{"formula": "acac-release step BHOC(CH3)(CHC(CH3)(O))* ⟶ acac* + BH* at the Rh(100) surface", "case": "acac: acetylacetonate", "xc": "harmonic transition-state theory on RPBE//rev-vdW-DF2", "remark": "a bond is so stretched that an adsorbate may be little more than its pieces; a lower path, on which other bonds change too, may exist; the barrier may be far too high, as the path may not begin at the reactant's lowest pose; further bonds break past the saddle", "log₁₀ of the forward rate constant kf (s⁻¹) at 200 °C": 6.0, "log₁₀ of the forward rate constant kf (s⁻¹) at 300 °C": 7.4, "log₁₀ of the forward rate constant kf (s⁻¹) at 400 °C": 8.4}
{"formula": "the reaction Pt(MeCp)(CH3)2* → Pt(CH3)2* + (MeCp)* on Pt(111)", "xc": "harmonic transition-state theory on RPBE//rev-vdW-DF2", "remark": "an adsorbate's ring lies on the surface, and has nearly left its metal", "log₁₀ of the forward rate constant kf (s⁻¹) at 200 °C": 11.2, "log₁₀ of the forward rate constant kf (s⁻¹) at 300 °C": 11.6, "log₁₀ of the forward rate constant kf (s⁻¹) at 400 °C": 12.0}
{"formula": "reaction Si2Cl6* → 2 SiCl3* on Si-terminated tetragonal MoSi2(112) precovered with 3.2 PF3 per nm²", "case": "1.24 nm² cell", "xc": "harmonic transition-state theory on optB88-vdW//rev-vdW-DF2", "remark": "the same calculation in rev-vdW-DF2 missed its lab check on clean surfaces' barriers; an adsorbed state may be short-lived; a lower path may have been missed; only an estimate, as no saddle converged; may be too fast, as any rise to the separated fragments isn't counted", "log₁₀ of the forward rate constant kf (s⁻¹) at 200 °C": 6.8, "log₁₀ of the forward rate constant kf (s⁻¹) at 300 °C": 7.7, "log₁₀ of the forward rate constant kf (s⁻¹) at 400 °C": 8.3}
{"formula": "elementary step Ni(CH2CHCH2)2* ⟶ Ni(CH2CHCH2)* + CH2CHCH2* on NiSi2(111) (Si termination) precovered with 5.2 CH3/nm²", "case": "1.15 nm² cell", "xc": "harmonic transition-state theory on RPBE//rev-vdW-DF2", "remark": "the barrier may be too high, as the path starts above the reactants' lowest state; the saddle has no imaginary mode on a rigid slab; may be too fast, as any rise to the separated fragments isn't counted; the reactant is unbound in this method, so this means little", "log₁₀ of the forward rate constant kf (s⁻¹) at 200 °C": 9.5, "log₁₀ of the forward rate constant kf (s⁻¹) at 300 °C": 10.2, "log₁₀ of the forward rate constant kf (s⁻¹) at 400 °C": 10.7}
{"formula": "SiH2I2* → SiHI2* + H* on Si-terminated PtSi(011) (b < a < c) with 10.1 F nm⁻² preadsorbed", "case": "1.58 nm² cell", "xc": "harmonic transition-state theory on r2SCAN+rVV10//rev-vdW-DF2", "remark": "the same calculation in rev-vdW-DF2 missed its lab check on clean surfaces' barriers; the surface itself rearranges; the layer rearranges into a lower form than its reference; an adsorbed state may be short-lived; it may split as it lands; the layer has a lower arrangement that the search missed; counts from the reactant's rearranged layer; the top may be too high, as its layer is in a higher form than the reactant's; may include a further rebuilding of the surface", "log₁₀ of the forward rate constant kf (s⁻¹) at 200 °C": 9.6, "log₁₀ of the forward rate constant kf (s⁻¹) at 300 °C": 10.0, "log₁₀ of the forward rate constant kf (s⁻¹) at 400 °C": 10.2}
{"formula": "the reaction Ir(hfac)(CO)2* → Ir(hfac)(CO)* + CO* on Ir(211) precovered with 7.7 NH per nm²", "case": "1.82 nm² cell, hfac: hexafluoroacetylacetonate", "xc": "harmonic transition-state theory on RPBE//rev-vdW-DF2", "remark": "an adsorbed state may be short-lived; it may split as it lands; may be too fast, as any rise to the separated fragments isn't counted; the reactant is unbound in this method, so this means little", "log₁₀ of the forward rate constant kf (s⁻¹) at 200 °C": 13.0, "log₁₀ of the forward rate constant kf (s⁻¹) at 300 °C": 13.1, "log₁₀ of the forward rate constant kf (s⁻¹) at 400 °C": 13.1}
{"formula": "reaction AlI3* → AlI2* + I* on Al/Sc-terminated Al3Sc(111) precovered with 3.0 (Cp) per nm²", "case": "2.03 nm² cell", "xc": "harmonic transition-state theory on optB88-vdW//rev-vdW-DF2", "remark": "the same calculation in rev-vdW-DF2 missed its lab check on clean surfaces' barriers; an adsorbed state may be short-lived; may include a further rebuilding of the surface; may be too fast, as any rise to the separated fragments isn't counted", "log₁₀ of the forward rate constant kf (s⁻¹) at 200 °C": 7.6, "log₁₀ of the forward rate constant kf (s⁻¹) at 300 °C": 8.5, "log₁₀ of the forward rate constant kf (s⁻¹) at 400 °C": 9.1}
{"formula": "the reaction MoCp(CO)2(NO)* → Mo(cyclo[CCHCHCHCH])(CO)2(NO)* + H* on Mo(110) precovered with 9.1 NH per nm²", "case": "1.75 nm² cell", "xc": "harmonic transition-state theory on RPBE//rev-vdW-DF2", "remark": "the layer has a lower arrangement that the search missed; the barrier may be too high, as the path starts above the reactants' lowest state; may be too fast, as any rise to the separated fragments isn't counted", "log₁₀ of the forward rate constant kf (s⁻¹) at 200 °C": -10.6, "log₁₀ of the forward rate constant kf (s⁻¹) at 300 °C": -6.4, "log₁₀ of the forward rate constant kf (s⁻¹) at 400 °C": -3.4, "log10 of the probability of reaction per impinging gas molecule at 300 °C, provided the layer does not block it": -8.6}
{"formula": "the reaction CH2CHCCH* → CH2CHCC* + H* on Al-terminated Ni2Al3(10-11)", "xc": "harmonic transition-state theory on r2SCAN+rVV10//rev-vdW-DF2", "remark": "the same calculation in rev-vdW-DF2 missed its lab check on barriers", "log₁₀ of the forward rate constant kf (s⁻¹) at 200 °C": -2.2, "log₁₀ of the forward rate constant kf (s⁻¹) at 300 °C": 0.5, "log₁₀ of the forward rate constant kf (s⁻¹) at 400 °C": 2.5, "log10(k_rev/s⁻¹) at 300 °C, per site at unit coverages": 2.6, "log10 of the reaction probability per incident gas molecule at 300 °C": 0.0}
{"formula": "the reaction CH3CNC(CH2)CH2* → CH2C(CH2)NCCH2* + H* on Co/Si-terminated CoSi2(110)", "xc": "harmonic transition-state theory on r2SCAN+rVV10//rev-vdW-DF2", "remark": "the same calculation in rev-vdW-DF2 missed its lab check on barriers; the surface itself rearranges", "log₁₀ of the forward rate constant kf (s⁻¹) at 200 °C": 8.0, "log₁₀ of the forward rate constant kf (s⁻¹) at 300 °C": 8.8, "log₁₀ of the forward rate constant kf (s⁻¹) at 400 °C": 9.4}
{"formula": "SiI3OCH(CH3)2* dissociation to CH3CH(CH3)O* and SiI3* on the silicon-terminated (021) surface of C49-phase TiSi2 (a < c < b setting)", "xc": "harmonic transition-state theory on optB88-vdW//rev-vdW-DF2", "remark": "the same calculation in rev-vdW-DF2 missed its lab check on barriers; only an estimate, as no saddle converged; further bonds break past the saddle", "log₁₀ of the forward rate constant kf (s⁻¹) at 200 °C": 9.8, "log₁₀ of the forward rate constant kf (s⁻¹) at 300 °C": 10.1, "log₁₀ of the forward rate constant kf (s⁻¹) at 400 °C": 10.3, "log10 of the reaction probability per incident gas molecule at 300 °C": -0.4}
{"formula": "decomposition of Si2Cl6* to SiCl2SiCl3* + Cl* on Ni/Si-terminated NiSi(111) preloaded with 1.9 (EtCp)/nm²", "case": "1.54 nm² cell", "xc": "harmonic transition-state theory on optB88-vdW//rev-vdW-DF2", "remark": "the same calculation in rev-vdW-DF2 missed its lab check on clean surfaces' barriers; the barrier may be too low, as DFT didn't follow the whole path; may be too fast, as any rise to the separated fragments isn't counted", "log₁₀ of the forward rate constant kf (s⁻¹) at 200 °C": 7.5, "log₁₀ of the forward rate constant kf (s⁻¹) at 300 °C": 8.6, "log₁₀ of the forward rate constant kf (s⁻¹) at 400 °C": 9.3, "log10 of the probability of reaction per impinging gas molecule at 300 °C, provided the layer does not block it": -1.4}
{"formula": "SiH2Cl2* scission to SiH2Cl* + Cl* over Ni-terminated δ-phase Ni2Si (100) (lattice axes b < a < c) carrying 2.9 preadsorbed PF3 per nm²", "case": "1.05 nm² cell", "xc": "harmonic transition-state theory on optB88-vdW//rev-vdW-DF2", "remark": "the same calculation in rev-vdW-DF2 missed its lab check on clean surfaces' barriers; the layer rearranges into a higher form than its reference, and a lower one may exist; it may split as it lands; the barrier may be too low, as DFT didn't follow the whole path", "log₁₀ of the forward rate constant kf (s⁻¹) at 200 °C": 6.7, "log₁₀ of the forward rate constant kf (s⁻¹) at 300 °C": 7.8, "log₁₀ of the forward rate constant kf (s⁻¹) at 400 °C": 8.5}
{"formula": "the reaction Ru(CH2CHCHCH2)(PhEt)* → Ru(cyclo[C(CH2CH2)CHCHCHCHCH])(CH2CHCHCH2)* + H* on Ru(10-15) precovered with 11.8 H per nm²", "case": "1.69 nm² cell, PhEt: ethylbenzene", "xc": "harmonic transition-state theory on RPBE//rev-vdW-DF2", "remark": "an adsorbate's ring lies on the surface, and has nearly left its metal; may be too fast, as any rise to the separated fragments isn't counted", "log₁₀ of the forward rate constant kf (s⁻¹) at 200 °C": -2.8, "log₁₀ of the forward rate constant kf (s⁻¹) at 300 °C": -0.2, "log₁₀ of the forward rate constant kf (s⁻¹) at 400 °C": 1.6}
{"formula": "MeCp–SiI3 bond breaking, cyclo[C(CH3)(SiI3)CHCHCHCH]* → (MeCp)* + SiI3*, on Si-terminated ZrSi2 (021) (lattice parameters c < a < b)", "xc": "harmonic transition-state theory on r2SCAN+rVV10//rev-vdW-DF2", "remark": "the same calculation in rev-vdW-DF2 missed its lab check on barriers", "log₁₀ of the forward rate constant kf (s⁻¹) at 200 °C": 0.9, "log₁₀ of the forward rate constant kf (s⁻¹) at 300 °C": 3.2, "log₁₀ of the forward rate constant kf (s⁻¹) at 400 °C": 4.9, "log10(k_rev/s⁻¹) at 300 °C, per site at unit coverages": -9.6, "log10 of the reaction probability per incident gas molecule at 300 °C": -4.5}
{"formula": "fragmentation of surface-bound AlH(CH3)2 into surface-bound AlH(CH3) and CH3 on RhAl(110) with Al/Rh termination and a pre-existing Rh adlayer of 15.8 atoms nm⁻²", "case": "1.01 nm² cell", "xc": "harmonic transition-state theory on RPBE//rev-vdW-DF2", "remark": "a bond is so stretched that an adsorbate may be little more than its pieces; a pose with a barely broken bond is lower; an adsorbed state may be short-lived; it may split as it lands; the barrier may be far too high, as the top wasn't joined to the reactant; no saddle, as the path falls straight to the products", "log₁₀ of the forward rate constant kf (s⁻¹) at 200 °C": 8.4, "log₁₀ of the forward rate constant kf (s⁻¹) at 300 °C": 9.0, "log₁₀ of the forward rate constant kf (s⁻¹) at 400 °C": 9.4}